In1 Sb1 Ti1 (P4/nmm, no. 129); HSE; formation energy: -0.18 eV/atom
Sn3GeTe4 (Pm); SOGGA (remark: doubtful: it includes the strain energy of another functional's geometry); formation energy: -0.19 eV/atom
Ba1 Ca2 Pb3 S6 (C2/m, no. 12); WC; formation energy: -1.47 eV/atom
La2 Mg1 O6 Si1 (R-3, no. 148); HSE (remark: doubtful: it includes the strain energy of another functional's geometry); formation energy: -3.27 eV/atom
NaAsSe2 (R3m); HSE; formation energy: -0.50 eV/atom
Hg1 Mg1 P4 Pb2 (I-4, no. 82); HSE; formation energy: 0.00 eV/atom
Cd5 S1 Se4 (R3m, no. 160); SevenNet-l3i5+D3(BJ) (machine-learned potential); formation energy: -0.58 eV/atom
Al1 F6 Rb1 Sn1 (P1, no. 1); GGA-PBEsol; formation energy: -2.98 eV/atom
Cu1 Fr1 S1 (Cmcm, no. 63); PBEsol+SOC (remark: doubtful: it includes the strain energy of another functional's geometry); formation energy: -0.71 eV/atom
Ca3 S2 Se1 (Immm, no. 71); r²SCAN-L; formation energy: -2.32 eV/atom
Co1 Ni1 Pt2 (P4/mmm, no. 123); r²SCAN; formation energy: -0.15 eV/atom
ScZnAlO4 (Imma); r²SCAN; formation energy: -2.99 eV/atom
In3Se (R-3m); r²SCAN; formation energy: -0.28 eV/atom
Ag3 As1 Na3 Sb1 (R3m, no. 160); PET-OMat-S+D3(BJ) (machine-learned potential); formation energy: -0.23 eV/atom
Pb7 Se2 Te5 (C2/m, no. 12); MACE-MPA-0 (machine-learned potential); formation energy: -0.47 eV/atom
SrAg2Zn (R3m); AM05; formation energy: -0.16 eV/atom
As2 Ni1 Pt1 (P-3m1, no. 164); HSE; formation energy: -0.36 eV/atom
N2 Nb1 V1 (Pmm2, no. 25); GGA-PBEsol; formation energy: -1.28 eV/atom
B1 C1 In2 Ir2 Ni4 (I4/mmm, no. 139); optB86b-vdW (remark: doubtful: it includes the strain energy of another functional's geometry); formation energy: -0.08 eV/atom
O2 Sr1 Zn1 (Cmcm, no. 63); HSE; formation energy: -2.15 eV/atom
Bi1 Cs2 F6 (P-3m1, no. 164); LDA; formation energy: -2.67 eV/atom
TiW2 (P-3m1); MS1; formation energy: -0.08 eV/atom
Cu2ZnBr4 (P-42m); LDA; formation energy: -0.75 eV/atom
Na2TlPBr6 (R-3); GGA-PBEsol; formation energy: -1.01 eV/atom
Mo1 Ni2 Pt1 (I-4m2, no. 119); GAM; formation energy: -0.09 eV/atom
Br6 Cd1 Rb1 Sb1 (P312, no. 149); r²SCAN; formation energy: -1.23 eV/atom
In3Sn2 (P-3m1); r²SCAN+SOC; formation energy: 0.04 eV/atom
Mg1 Sn1 Zn1 Zr1 (Pmmm, no. 47); PET-MAD-S 1.6 (machine-learned potential); formation energy: -0.34 eV/atom
Zr3NbC4 (Cmmm); GGA-PBEsol; formation energy: -0.88 eV/atom
Ag1 As1 Cl6 Rb1 (C2, no. 5); r²SCAN; formation energy: -1.00 eV/atom
Ca1 Hf1 Mg1 N4 Zr1 (P2/m, no. 10); GGA-PBEsol; formation energy: -1.56 eV/atom
S1 Se1 Ti4 (P-6m2, no. 187); SOGGA; formation energy: -0.93 eV/atom